Calculated properties

W3MoMn8 (space group P3m1) by WC => density of states within about 0.4 eV of the Fermi level 1.275 states/eV per atom
TiTaCo4Ir2 (space group Pmm2) by BEEF-vdW => density of states within about 0.2 eV of the Fermi level 1.028 states/eV per atom, spin polarisation near the Fermi level -27.02 %, largest spin moment on one atom 1.169 μB
YMnIn (space group C2/m) by r2SCAN => mean distance from the Mn site to its 9 nearest neighbours 2.720 Å
Pt6InGe (space group Fmmm) by BEEF-vdW => formation energy -0.16 eV per atom
In2Al3P5 (space group R3m), biaxially strained by -1% in the (0001) plane by LDA => computed band gap 0.93 eV
Ni12AlSi3 (space group P4/mmm) by PBEsol+SOC => density of states within about 0.4 eV of the Fermi level 0.802 states/eV per atom
YScSb (space group P4/nmm) by r2SCAN => formation energy -1.02 eV per atom
La8P3NS3 (space group R-3m), -1% biaxial strain in the (10-10) plane by PBEsol => volume 26.1 Å³ per atom
Fe3Co3Pd2 (space group P4mm) by PBEsol => net magnetic moment 1.74 μB per atom
Ti2MnPt2CuAl2 (space group P-4m2) by MACE-MPA-0 (machine-learned potential) => lowest optical phonon at the zone centre (negative if imaginary) 56.35 cm⁻¹
Pd5Cu (space group Cmmm) by r2SCAN => longest distance from Cu to its first shell of neighbours 2.729 Å
Co9ZnGa2 (space group P4/mmm), -3% biaxial strain in the (001) plane by PBEsol => lattice constant a 3.429 Å, lattice constant c 11.08 Å, density 9.371 g/cm³, mean distance to the nearest neighbour 2.425 Å, shortest distance from Ga to its first shell of neighbours 2.425 Å, longest distance from Ga to its first shell of neighbours 2.529 Å
HfZrW4 (space group F-43m) by r2SCAN => volume 18.3 Å³ per atom
TiNbC (space group P-3m1), P-3m1-type order, 25% pairs of dissimilar atoms by PET-OMat-S (machine-learned potential) => energy relative to the P-3m1 order with 12% unlike pairs 17.66 meV/atom
PtSnSe3 (space group P-1), C2/m ordering by r²SCAN+rVV10 => lattice constant a 3.746 Å, lattice constant b 8.017 Å, lattice constant c 9.707 Å, density 6.816 g/cm³, mean distance to the nearest neighbour 2.487 Å
CdBAsO5 (space group P3121), in the CaBAsO5 lattice by HSE06 => computed band gap 3.15 eV